Relaxed structures from a DFT study of these cases:
- an O vacancy with added N near the interface of orthorhombic Hf0.5Zr0.5O2(100) on amorphous Al2O3
- an O vacancy near the interface of orthorhombic Hf0.5Zr0.5O2(100) on amorphous Al2O3

They can include metastable forms and reference structures, such as a clean host or a free molecule. Learned potentials proposed many of the starting structures, and made any amorphous part.

A periodic cell (Al54Hf25NO180Zr25, charge +3), relaxed in r2SCAN:
285
Lattice="11.3069 0 0 0.0483 11.343 0 0 0 24.4208" pbc="T T T"
O 6.207 1.583 0.097
O 7.103 3.967 0.076
O 8.611 6.14 0.146
O 3.616 8.19 0.102
O 7.482 8.736 0.123
O 4.495 10.763 0.096
O 1.39 3.417 0.174
O 4.687 4.484 0.215
O 10.071 10.103 0.369
O 8.947 2.176 0.457
O 11.12 6.464 0.516
O 1.817 10.995 0.521
Zr 6.428 11.079 0.929
Zr 4.136 6.388 1.036
Zr 1.908 1.655 1.137
Zr 8.864 4.273 1.133
Zr 11.09 8.345 1.215
Hf 5.538 3.037 1.441
Hf 1.068 5.077 1.404
Hf 9.867 0.628 1.528
Hf 7.531 7.228 1.484
Hf 3.244 9.732 1.452
O 3.786 1.81 1.81
O 8.171 10.951 1.973
O 10.648 4.032 2.06
O 1.538 8.601 2.063
O 5.918 6.177 2.22
O 9.433 7.928 2.41
O 0.404 1.136 2.493
O 2.789 5.641 2.521
O 5.08 10.212 2.478
O 7.306 3.41 2.561
O 6.065 1.208 2.693
O 3.86 7.998 2.722
O 1.629 3.389 2.772
O 8.363 5.678 2.774
O 10.584 10.263 2.835
O 0.368 6.401 3.102
O 7.089 8.541 3.111
O 2.638 10.937 3.125
O 9.385 1.762 3.202
O 4.871 3.934 3.209
Zr 4.345 0.644 3.696
Zr 8.799 9.67 3.679
Zr 11.136 2.898 3.754
Zr 6.583 5.129 3.831
Zr 2.11 7.428 3.764
Hf 7.545 1.846 4.042
Hf 9.867 6.387 4.04
Hf 3.064 4.09 4.083
Hf 5.314 8.665 4.068
Hf 0.797 10.902 4.071
O 3.161 2.021 4.626
O 9.989 4.352 4.641
O 7.702 11.116 4.627
O 5.428 6.619 4.685
O 0.944 8.865 4.653
O 0.143 1.281 5.128
O 2.403 5.824 5.12
O 9.207 8.106 5.09
O 4.675 10.395 5.133
O 6.927 3.534 5.176
O 5.786 1.307 5.357
O 1.288 3.56 5.383
O 8.074 5.847 5.359
O 3.533 8.133 5.373
O 10.345 10.38 5.404
O 8.841 2.031 5.805
O 4.331 4.289 5.834
O 11.112 6.576 5.807
O 6.603 8.852 5.816
O 2.067 11.078 5.848
Zr 1.946 1.795 6.364
Zr 8.737 4.096 6.357
Zr 4.234 6.364 6.366
Zr 11.007 8.638 6.356
Zr 6.497 10.906 6.358
Hf 9.975 0.631 6.672
Hf 5.494 2.878 6.706
Hf 0.95 5.152 6.671
Hf 7.762 7.428 6.679
Hf 3.248 9.697 6.723
O 6.086 6.271 7.244
O 3.774 1.73 7.303
O 10.567 4.006 7.272
O 1.523 8.566 7.337
O 8.329 10.818 7.291
O 0.441 1.125 7.746
O 7.264 3.402 7.743
O 2.715 5.656 7.7
O 9.525 7.955 7.769
O 5.037 10.194 7.812
O 6.141 1.148 8.024
O 1.592 3.389 8.012
O 8.462 5.677 7.968
O 3.909 7.928 7.976
O 10.693 10.178 8.001
O 9.391 1.77 8.457
O 4.908 3.997 8.469
O 0.362 6.294 8.472
O 7.183 8.512 8.476
O 2.672 10.811 8.516
Zr 4.368 0.603 9.017
Zr 11.059 2.923 9.002
Zr 6.661 5.142 8.967
Zr 2.121 7.346 8.952
Zr 8.887 9.707 8.991
Hf 3.085 4.003 9.258
Hf 9.852 6.391 9.339
Hf 5.38 8.579 9.341
Hf 0.779 10.956 9.261
Hf 7.599 1.878 9.367
O 5.436 6.518 9.84
O 3.185 2.015 9.918
O 7.732 11.162 9.929
O 9.993 4.378 9.973
O 1.214 8.94 10.146
O 2.476 5.693 10.235
O 0.1 1.295 10.329
O 7.044 3.593 10.324
O 9.266 8.13 10.443
O 4.662 10.321 10.515
O 8.049 5.897 10.564
O 3.583 7.958 10.56
O 10.338 10.438 10.566
O 5.754 1.334 10.713
O 1.255 3.587 10.684
O 6.658 8.87 11.074
O 1.991 11.166 11.102
O 8.852 2.003 11.16
O 4.387 4.139 11.233
O 11.168 6.667 11.173
Zr 1.827 1.778 11.503
Zr 4.201 6.14 11.526
Hf 2.924 9.524 11.545
Zr 10.973 8.772 11.643
Zr 6.615 10.851 11.58
Zr 8.615 4.138 11.652
Hf 0.874 5.15 11.925
Hf 7.83 7.399 11.972
Hf 10.044 0.664 12.138
Hf 5.289 2.632 12.257
O 5.834 6.776 12.472
O 10.485 4.175 12.625
O 2.492 6.085 12.723
O 8.488 10.684 12.665
O 3.38 1.917 12.799
O 1.505 8.55 12.837
O 0.405 1.658 12.957
O 7.072 3.251 12.973
O 8.247 5.692 13.124
O 9.608 8.064 13.143
O 11.15 10.354 13.077
O 5.933 0.591 13.223
N 4.125 9.414 13.375
O 3.878 7.979 13.677
O 1.413 3.937 13.821
O 7.262 8.406 13.755
O 9.46 1.98 13.861
Al 10.985 3.019 13.925
O 3.037 10.307 13.957
Al 2.084 7.163 14.122
Al 5.732 7.571 14.111
Al 8.673 9.529 14.069
Al 2.872 2.89 14.195
O 4.427 3.724 14.166
Al 1.178 9.857 14.21
Al 7.957 2.685 14.368
O 0.345 6.376 14.453
Al 7.75 5.629 14.816
Al 10.189 7.355 14.752
Al 6.388 0.275 14.892
O 5.977 5.951 14.891
Al 4.474 5.065 15.268
O 2.804 5.822 15.301
O 1.627 8.43 15.345
O 10.114 9.068 15.349
Al 4.255 9.808 15.331
O 7.793 10.524 15.28
O 8.196 4.06 15.439
Al 1.02 4.947 15.419
O 6.989 1.778 15.456
O 2.216 2.219 15.579
O 10.868 3.855 15.579
O 5.38 8.447 15.623
O 0.858 10.978 15.606
O 8.913 6.624 15.72
O 5.062 11.27 15.883
Al 1.607 0.973 16.543
Al 11.045 9.996 16.583
Al 9.458 3.901 16.716
O 3.227 9.903 16.711
O 4.42 4.842 17.011
Al 8.214 10.278 16.99
Al 2.185 8.598 17.057
Al 7.35 1.966 17.165
O 1.205 5.249 17.226
Al 6.158 8.117 17.186
O 9.098 2.26 17.309
O 7.89 8.604 17.384
O 9.813 10.879 17.41
O 6.678 6.414 17.474
Al 2.944 5.641 17.593
Al 4.324 11.053 17.608
O 7.272 0.278 17.727
Al 8.592 6.86 17.72
O 2.79 0.722 17.845
O 0.416 1.347 17.789
O 6.468 3.215 17.832
O 3.154 7.363 17.79
O 0.707 9.202 17.834
Al 5.942 4.827 17.945
O 9.085 5.063 17.982
O 5.38 9.459 17.999
O 10.351 7.179 18.246
Al 10.062 1.116 18.344
Al 0.222 5.875 18.596
O 5.069 0.365 19.05
Al 1.629 1.12 19.191
Al 0.036 8.357 19.322
O 3.127 5.367 19.375
Al 6.893 0.149 19.452
O 1.242 7.038 19.454
O 1.697 2.877 19.744
O 5.857 4.918 19.697
O 8.015 6.794 19.716
Al 5.036 9.231 19.689
O 10.227 2.198 19.8
O 10.893 4.796 19.824
Al 3.08 7.261 19.817
O 8.877 0.241 19.867
O 5.04 7.484 19.864
O 3.249 9.217 19.871
Al 9.079 5.152 19.997
O 0.527 11.204 19.984
O 9.819 8.921 20.145
O 8.122 3.742 20.323
Al 3.076 3.888 20.29
O 6.866 1.645 20.375
O 4.469 2.846 20.378
Al 0.121 3.255 20.441
Al 6.335 6.438 20.351
O 6.466 10.066 20.37
O 2.751 0.562 20.51
Al 4.421 1.103 20.494
Al 6.29 3.379 20.532
Al 8.636 2.037 20.634
Al 10.263 10.604 20.663
Al 2.055 10.259 20.759
O 0.823 8.955 20.973
Al 8.913 7.714 21.167
O 9.319 6.012 21.596
O 3.043 7.191 21.8
O 4.997 0.313 21.986
O 2.531 4.313 21.962
O 0.244 2.783 22.139
O 6.423 6.254 22.086
O 7.74 8.715 22.051
Al 6.326 10.334 22.119
O 6.264 3.506 22.321
O 8.77 2.069 22.394
O 0.469 6.372 22.439
Al 0.276 8.128 22.416
O 2.773 10.122 22.428
O 10.283 10.6 22.407
O 5.289 8.914 22.518
Al 2.127 5.921 22.646
Al 3.588 8.578 22.802
Al 1.813 3.001 22.936
O 9.872 8.016 22.912
Al 3.64 0.151 23.133
Al 6.574 7.794 23.105
Al 10.063 6.018 23.304
O 2.746 1.619 23.408
Al 7.344 2.475 23.436
Al 10.207 2.484 23.41
Al 6.059 4.977 23.411
Al 8.845 9.606 23.405
O 7.451 10.906 23.376
O 10.038 4.237 23.78
O 0.818 8.959 23.832
Al 0.251 10.701 23.813
O 11.152 1.117 24.239
O 5.916 6.698 24.333
O 2.406 5.852 24.375

A periodic cell (Al54Hf25NO180Zr25, charge +4, net moment 1 μB), relaxed in r2SCAN:
285
Lattice="11.3069 0 0 0.0483 11.343 0 0 0 24.4208" pbc="T T T"
O 3.635 8.155 0.109
O 4.482 10.738 0.125
O 6.184 1.466 0.196
O 1.414 3.397 0.16
O 4.773 4.49 0.215
O 8.649 6.119 0.162
O 7.44 8.825 0.16
O 11.089 6.462 0.424
O 10.076 10.136 0.361
O 8.955 2.062 0.456
O 1.793 10.963 0.54
Zr 1.894 1.627 1.133
Zr 8.807 4.212 1.092
Zr 4.153 6.389 1.072
Zr 6.41 10.955 1.054
Zr 11.077 8.477 1.286
Hf 5.466 2.964 1.42
Hf 1.087 5.01 1.445
Hf 7.527 7.247 1.514
Hf 3.241 9.704 1.471
Hf 9.914 0.59 1.573
O 3.764 1.8 1.815
O 10.604 3.998 2
O 8.204 10.94 2.009
O 1.545 8.562 2.061
O 5.911 6.233 2.247
O 7.259 3.387 2.423
O 9.438 7.893 2.384
O 0.416 1.106 2.52
O 2.802 5.604 2.529
O 5.076 10.149 2.498
O 6.039 1.148 2.737
O 3.843 7.965 2.737
O 1.6 3.389 2.771
O 8.342 5.646 2.751
O 10.626 10.186 2.81
O 0.349 6.359 3.045
O 7.106 8.546 3.113
O 2.642 10.902 3.125
O 9.379 1.759 3.192
O 4.868 3.919 3.183
Zr 8.815 9.649 3.736
Zr 4.328 0.607 3.762
Zr 11.124 2.876 3.782
Zr 6.567 5.103 3.833
Zr 2.103 7.391 3.795
Hf 7.54 1.8 4.051
Hf 3.072 4.064 4.113
Hf 9.858 6.339 4.053
Hf 5.318 8.611 4.108
Hf 0.821 10.881 4.113
O 3.153 2.007 4.617
O 9.979 4.323 4.62
O 0.946 8.837 4.641
O 7.721 11.101 4.635
O 5.438 6.58 4.703
O 0.132 1.266 5.129
O 6.933 3.499 5.132
O 2.403 5.798 5.133
O 9.212 8.068 5.08
O 4.678 10.355 5.133
O 5.789 1.276 5.377
O 1.292 3.539 5.394
O 8.077 5.815 5.362
O 3.55 8.095 5.384
O 10.347 10.353 5.389
O 8.832 2.005 5.802
O 4.343 4.271 5.823
O 11.123 6.542 5.782
O 6.622 8.826 5.809
O 2.079 11.066 5.829
Zr 1.929 1.784 6.406
Zr 8.735 4.064 6.384
Zr 4.227 6.339 6.417
Zr 11.004 8.605 6.382
Zr 6.5 10.881 6.398
Hf 9.964 0.603 6.7
Hf 5.491 2.859 6.727
Hf 0.957 5.133 6.715
Hf 7.759 7.396 6.713
Hf 3.244 9.672 6.743
O 3.775 1.72 7.281
O 10.569 3.974 7.262
O 6.083 6.247 7.256
O 1.531 8.537 7.293
O 8.321 10.798 7.3
O 0.434 1.099 7.736
O 7.258 3.396 7.744
O 2.728 5.632 7.733
O 9.525 7.931 7.768
O 5.036 10.182 7.795
O 6.143 1.137 8.028
O 1.59 3.374 8.039
O 8.457 5.661 7.988
O 3.898 7.929 8.006
O 10.667 10.174 7.994
O 9.382 1.748 8.46
O 4.901 3.977 8.478
O 0.367 6.264 8.463
O 7.172 8.506 8.482
O 2.667 10.803 8.487
Zr 4.369 0.597 9.02
Zr 11.063 2.882 9.03
Zr 6.659 5.123 9.002
Zr 2.104 7.379 9.015
Zr 8.88 9.688 9.04
Hf 3.083 4.005 9.316
Hf 0.79 10.874 9.275
Hf 7.596 1.848 9.405
Hf 9.877 6.367 9.364
Hf 5.367 8.597 9.371
O 5.423 6.54 9.83
O 3.174 1.985 9.912
O 9.991 4.344 9.954
O 0.983 8.848 9.955
O 7.7 11.133 9.95
O 0.131 1.244 10.317
O 2.454 5.714 10.286
O 7.032 3.575 10.351
O 9.292 8.1 10.445
O 4.71 10.35 10.463
O 8.063 5.872 10.587
O 3.531 8.051 10.634
O 10.308 10.437 10.6
O 5.744 1.343 10.711
O 1.291 3.547 10.725
O 6.677 8.838 11.108
O 2.002 11.026 11.13
O 8.863 1.99 11.162
O 4.367 4.189 11.208
O 11.186 6.607 11.204
Zr 1.837 1.676 11.51
Zr 4.235 6.212 11.521
Zr 11.049 8.759 11.643
Zr 6.564 10.853 11.637
Zr 8.654 4.127 11.679
Hf 0.961 5.138 11.948
Hf 3.212 9.652 11.891
Hf 7.887 7.384 11.986
Hf 10.028 0.627 12.155
Hf 5.325 2.689 12.236
O 5.929 6.643 12.491
O 10.539 4.158 12.594
O 8.46 10.675 12.68
O 3.4 1.95 12.765
O 2.59 6.167 12.814
O 1.545 8.532 12.831
O 0.4 1.653 12.959
O 7.084 3.342 12.996
O 9.664 8.071 13.129
O 11.133 10.351 13.098
O 6.034 0.789 13.22
O 8.364 5.686 13.16
O 4.411 8.411 13.202
N 4.986 9.711 13.204
O 7.384 8.294 13.849
O 9.428 2.009 13.868
Al 10.974 3.013 13.917
O 1.423 3.961 13.853
O 2.897 10.457 13.876
Al 5.815 7.567 14.102
Al 8.699 9.539 14.081
Al 2.877 2.877 14.19
O 4.413 3.745 14.159
Al 1.916 7.149 14.155
Al 1.216 9.963 14.206
Al 7.918 2.698 14.392
O 0.297 6.353 14.492
Al 10.14 7.35 14.748
Al 7.758 5.628 14.812
Al 6.373 0.322 14.883
O 5.987 5.949 14.906
Al 4.154 9.919 15.121
Al 4.456 5.095 15.237
O 1.629 8.458 15.323
O 7.778 10.563 15.258
O 2.778 5.859 15.366
O 10.056 9.052 15.383
O 6.936 1.83 15.52
O 8.136 4.064 15.498
Al 0.991 4.912 15.45
O 2.201 2.223 15.578
O 10.832 3.846 15.586
O 5.209 8.411 15.555
O 0.778 11.001 15.641
O 8.92 6.589 15.764
O 5.04 11.298 15.842
Al 1.59 0.969 16.54
O 3.205 9.955 16.611
Al 11.008 9.985 16.591
Al 9.431 3.923 16.731
O 4.424 4.834 16.982
Al 2.198 8.647 17.025
Al 8.19 10.3 16.964
Al 6.092 8.144 17.088
Al 7.31 1.997 17.22
O 1.18 5.242 17.244
O 9.058 2.289 17.346
O 7.837 8.626 17.334
O 6.65 6.455 17.444
O 9.788 10.884 17.43
Al 2.934 5.671 17.53
Al 4.314 11.044 17.541
O 7.252 0.291 17.731
Al 8.556 6.889 17.697
O 2.782 0.72 17.848
O 0.409 1.373 17.802
O 3.115 7.393 17.799
O 0.696 9.188 17.828
Al 5.936 4.876 17.902
O 8.996 5.064 18.015
O 5.335 9.457 17.955
O 6.446 3.201 18.077
Al 10.052 1.131 18.33
O 10.324 7.165 18.273
Al 0.225 5.884 18.616
O 5.045 0.313 19.05
Al 1.634 1.127 19.185
O 3.109 5.387 19.336
Al 11.329 8.361 19.32
Al 6.893 0.123 19.45
O 1.217 7.04 19.505
O 5.82 5.004 19.641
Al 5 9.275 19.647
O 1.694 2.891 19.733
O 7.979 6.843 19.725
O 10.199 2.2 19.805
O 10.866 4.791 19.818
Al 3.065 7.279 19.79
O 8.856 0.234 19.892
O 4.995 7.533 19.897
O 3.215 9.24 19.865
Al 9.047 5.167 19.965
O 0.529 11.211 19.989
O 9.808 8.94 20.147
Al 6.283 3.367 20.203
O 4.453 2.843 20.291
Al 3.067 3.914 20.251
Al 6.302 6.489 20.345
O 6.851 1.631 20.366
Al 0.113 3.25 20.414
O 8.091 3.755 20.379
O 6.456 10.046 20.365
O 2.741 0.582 20.537
Al 4.419 1.092 20.483
Al 8.616 2.028 20.642
Al 10.265 10.619 20.657
Al 2.04 10.272 20.766
O 0.805 8.965 20.997
Al 8.88 7.749 21.154
O 9.318 6.033 21.564
O 3.029 7.195 21.827
O 5.013 0.319 21.989
O 2.565 4.32 21.959
O 0.294 2.779 22.114
O 5.934 3.643 22.061
O 6.463 6.312 22.084
O 7.739 8.802 22.09
Al 6.358 10.348 22.114
O 8.847 1.994 22.383
Al 0.246 8.139 22.427
O 2.759 10.123 22.45
O 10.31 10.609 22.411
O 0.46 6.366 22.518
O 5.295 8.952 22.565
Al 2.146 5.914 22.668
Al 3.592 8.581 22.807
Al 1.861 2.986 22.92
O 9.84 8.025 22.898
Al 3.668 0.135 23.14
Al 6.571 7.832 23.124
Al 10.02 5.976 23.25
O 7.515 11.059 23.347
O 2.776 1.602 23.426
Al 10.287 2.482 23.364
Al 6.083 4.982 23.368
Al 8.871 9.66 23.385
Al 7.594 1.953 23.657
O 10.044 4.206 23.756
Al 0.283 10.712 23.797
O 0.788 8.936 23.865
O 7.213 3.768 24.114
O 11.193 1.13 24.248
O 5.989 6.683 24.349
O 2.384 5.834 24.413

A periodic cell (Al54Hf25NO180Zr25, charge +1, net moment 2 μB), relaxed in r2SCAN:
285
Lattice="11.3069 0 0 0.0483 11.343 0 0 0 24.4208" pbc="T T T"
O 6.205 1.591 0.096
O 7.108 3.969 0.064
O 3.618 8.188 0.106
O 7.497 8.721 0.121
O 4.489 10.772 0.094
O 1.392 3.416 0.17
O 4.69 4.484 0.221
O 8.618 6.134 0.154
O 10.073 10.096 0.371
O 8.958 2.179 0.468
O 11.126 6.46 0.516
O 1.814 10.993 0.518
Zr 6.426 11.09 0.937
Zr 4.141 6.391 1.046
Zr 1.913 1.654 1.138
Zr 8.866 4.269 1.143
Zr 11.097 8.337 1.219
Hf 1.074 5.076 1.413
Hf 9.87 0.628 1.536
Hf 5.543 3.043 1.454
Hf 7.541 7.226 1.497
Hf 3.251 9.735 1.457
O 3.79 1.822 1.804
O 8.173 10.953 1.964
O 10.652 4.034 2.062
O 1.548 8.595 2.057
O 5.927 6.174 2.226
O 9.443 7.929 2.412
O 0.411 1.142 2.491
O 2.797 5.642 2.525
O 5.09 10.214 2.47
O 7.312 3.415 2.565
O 6.069 1.217 2.698
O 3.867 8.002 2.726
O 1.633 3.399 2.781
O 8.37 5.68 2.788
O 10.584 10.273 2.839
O 0.376 6.4 3.102
O 7.098 8.544 3.109
O 2.645 10.944 3.117
O 9.391 1.765 3.208
O 4.878 3.939 3.217
Zr 4.353 0.648 3.714
Zr 8.81 9.669 3.696
Zr 11.146 2.9 3.774
Zr 2.116 7.431 3.779
Zr 6.591 5.136 3.857
Hf 7.555 1.853 4.065
Hf 3.072 4.091 4.106
Hf 9.88 6.381 4.064
Hf 5.327 8.663 4.08
Hf 0.804 10.906 4.082
O 3.17 2.025 4.622
O 0.944 8.866 4.636
O 7.713 11.122 4.618
O 9.998 4.347 4.654
O 5.439 6.621 4.696
O 0.149 1.285 5.128
O 2.413 5.83 5.131
O 9.216 8.105 5.089
O 4.688 10.398 5.122
O 6.938 3.542 5.193
O 5.8 1.315 5.364
O 1.306 3.559 5.405
O 8.092 5.845 5.38
O 3.552 8.135 5.376
O 10.361 10.381 5.41
O 8.843 2.032 5.823
O 4.344 4.296 5.843
O 11.125 6.571 5.812
O 6.619 8.854 5.811
O 2.083 11.084 5.835
Zr 1.953 1.794 6.397
Zr 8.752 4.097 6.403
Zr 4.23 6.372 6.4
Zr 11.015 8.639 6.378
Zr 6.515 10.912 6.376
Hf 9.988 0.627 6.702
Hf 5.503 2.887 6.735
Hf 0.967 5.152 6.716
Hf 7.767 7.431 6.707
Hf 3.262 9.704 6.729
O 3.793 1.72 7.29
O 10.587 3.989 7.296
O 6.086 6.268 7.255
O 1.542 8.576 7.288
O 8.335 10.815 7.288
O 0.459 1.116 7.74
O 2.735 5.66 7.719
O 7.271 3.419 7.775
O 9.533 7.959 7.766
O 5.054 10.207 7.797
O 6.163 1.159 8.023
O 8.459 5.683 7.994
O 3.905 7.958 7.998
O 10.676 10.203 8.003
O 1.617 3.392 8.051
O 9.409 1.769 8.475
O 4.906 3.99 8.493
O 0.376 6.285 8.463
O 7.176 8.519 8.473
O 2.69 10.812 8.504
Zr 4.396 0.602 9.026
Zr 11.106 2.877 9.043
Zr 6.633 5.173 9.016
Zr 2.116 7.392 9.001
Zr 8.89 9.707 9.038
Hf 3.097 4.031 9.346
Hf 0.823 10.837 9.285
Hf 7.613 1.889 9.395
Hf 9.883 6.395 9.359
Hf 5.38 8.602 9.376
O 5.384 6.562 9.835
O 3.206 1.99 9.93
O 0.932 8.82 9.923
O 7.733 11.176 9.919
O 10.046 4.364 9.993
O 0.186 1.204 10.316
O 2.448 5.744 10.252
O 7.016 3.601 10.369
O 9.283 8.122 10.428
O 4.742 10.359 10.502
O 8.066 5.891 10.561
O 10.311 10.44 10.613
O 5.764 1.371 10.698
O 1.307 3.508 10.726
O 3.526 8.086 10.651
O 6.715 8.893 11.059
O 8.881 2.007 11.165
O 4.361 4.24 11.229
O 11.122 6.615 11.205
O 2.091 10.935 11.188
Zr 1.883 1.601 11.514
Zr 4.132 6.296 11.618
Zr 11.05 8.763 11.649
Zr 6.603 10.897 11.607
Zr 8.637 4.16 11.668
Hf 0.833 5.08 11.921
Hf 7.863 7.412 11.967
Hf 3.345 9.586 12.035
Hf 10.044 0.629 12.169
Hf 5.327 2.757 12.204
O 5.936 6.725 12.392
O 10.474 4.119 12.661
O 2.402 5.982 12.741
O 8.468 10.692 12.691
O 3.434 1.955 12.757
O 1.537 8.559 12.782
O 0.426 1.646 12.945
O 7.106 3.338 12.987
O 8.329 5.71 13.128
O 9.624 8.092 13.137
O 11.145 10.358 13.103
O 6.086 0.854 13.203
O 3.909 7.803 13.4
N 5.188 10.074 13.362
O 7.283 8.345 13.785
O 9.464 1.947 13.901
O 1.395 3.902 13.889
O 2.944 10.427 13.912
Al 10.996 2.979 13.959
Al 5.652 7.604 14.006
O 4.42 3.758 14.146
Al 2.156 7.192 14.059
Al 8.655 9.517 14.077
Al 2.887 2.876 14.184
Al 1.23 9.926 14.196
Al 7.948 2.671 14.37
O 0.326 6.389 14.462
Al 10.172 7.353 14.737
Al 7.729 5.647 14.785
O 5.964 5.982 14.846
Al 6.35 0.276 14.86
Al 4.217 9.919 15.144
Al 4.472 5.102 15.24
O 2.795 5.837 15.336
O 1.644 8.441 15.289
O 7.761 10.527 15.271
O 8.158 4.069 15.436
Al 0.99 4.978 15.403
O 10.047 9.05 15.382
O 6.993 1.766 15.474
O 2.285 2.113 15.546
O 5.243 8.437 15.549
O 10.845 3.855 15.601
O 0.79 10.975 15.629
O 8.903 6.608 15.727
O 5.051 11.332 15.901
Al 1.621 0.921 16.537
O 3.22 9.946 16.613
Al 11.009 9.971 16.578
Al 9.421 3.917 16.705
O 4.423 4.849 16.987
Al 2.205 8.629 16.984
Al 8.191 10.279 16.972
Al 6.101 8.121 17.076
Al 7.326 1.961 17.173
O 1.184 5.254 17.22
O 9.077 2.273 17.317
O 7.844 8.603 17.343
O 9.795 10.868 17.432
Al 2.932 5.665 17.522
O 6.643 6.426 17.452
Al 4.319 11.035 17.559
O 7.269 0.274 17.744
Al 8.559 6.867 17.681
O 0.42 1.357 17.778
O 3.12 7.386 17.784
O 0.709 9.176 17.807
O 2.778 0.693 17.872
O 6.448 3.203 17.875
Al 5.932 4.83 17.931
O 9.025 5.065 17.986
O 5.351 9.437 17.957
O 10.327 7.167 18.248
Al 10.065 1.128 18.31
Al 0.215 5.873 18.59
O 5.049 0.313 19.053
Al 1.618 1.116 19.188
O 3.113 5.367 19.331
Al 11.338 8.352 19.303
Al 6.885 0.13 19.46
O 1.22 7.026 19.473
Al 5.016 9.238 19.646
O 1.68 2.875 19.742
O 5.846 4.928 19.69
O 7.988 6.803 19.718
O 10.213 2.17 19.799
O 10.866 4.779 19.798
Al 3.063 7.262 19.782
O 8.841 0.224 19.911
O 5.007 7.492 19.872
O 3.231 9.222 19.858
Al 9.052 5.151 19.97
O 0.516 11.196 19.977
O 9.815 8.916 20.138
O 8.112 3.728 20.32
Al 3.062 3.896 20.26
Al 6.31 6.452 20.344
O 6.839 1.635 20.376
O 4.452 2.84 20.353
Al 0.099 3.246 20.43
O 6.453 10.038 20.366
O 2.731 0.57 20.529
Al 4.408 1.093 20.477
Al 6.276 3.376 20.503
Al 8.617 2.017 20.633
Al 10.251 10.599 20.66
Al 2.047 10.257 20.753
O 0.814 8.955 20.97
Al 8.902 7.707 21.15
O 9.313 6.005 21.581
O 3.033 7.189 21.801
O 2.527 4.311 21.948
O 4.991 0.307 21.977
O 0.231 2.784 22.133
O 6.41 6.257 22.082
O 7.74 8.71 22.05
Al 6.317 10.322 22.113
O 6.243 3.511 22.305
O 8.754 2.069 22.397
O 0.466 6.362 22.44
Al 0.273 8.12 22.409
O 2.772 10.113 22.424
O 10.278 10.591 22.407
O 5.29 8.909 22.54
Al 2.127 5.917 22.645
Al 3.587 8.57 22.801
Al 1.805 2.998 22.927
O 9.87 8.004 22.908
Al 3.634 0.148 23.124
Al 6.578 7.79 23.11
Al 10.058 6.013 23.297
O 2.74 1.617 23.401
Al 7.319 2.486 23.418
Al 10.195 2.481 23.413
Al 6.052 4.979 23.408
Al 8.843 9.597 23.406
O 7.441 10.895 23.375
O 10.033 4.235 23.777
O 0.816 8.953 23.826
Al 0.247 10.694 23.813
O 11.147 1.112 24.233
O 5.919 6.693 24.336
O 2.413 5.848 24.375
